According to PBEsol, Al3Ru4Ta (space group Im-3m, no. 229) (compare: mixture) has a PBEsol equilibrium volume of 13.78 Å³ per atom and an E_form at the PBEsol level of -0.658 eV atom⁻¹.